| Formula | Space group | System | Theory | Result |
|---|---|---|---|---|
| copper tin chloride Cu<sub>2</sub>SnCl<sub>6</sub> | R-3, rhombohedral | 2D sheet, 2L | r2SCAN+rVV10 | computed smallest valence-to-conduction band gap at the same k-point 0.979 eV |
| Ta-Sn compound TaSn | P2<sub>1</sub>3, cubic | (001) surface, film thickness 13.5 Å | r2SCAN meta-GGA | surface energy per unit area 1.42 J/m^2 |
| Ba2TaRuO6 | Fm-3m | Sb substituting for Ta, 1 in 4 | PBEsol+DMFT | maximum dynamically screened moment of a d shell in the paramagnetic state 0.893 μB; largest equal-time local magnetic moment of any d shell 1.377 μB |
| Nb-W-Mo compound NbW<sub>4</sub>Mo | Cmm2, orthorhombic | (100) surface, film thickness 9.5 Å | DFT (PBEsol) | surface energy per unit area 3.98 J/m^2 |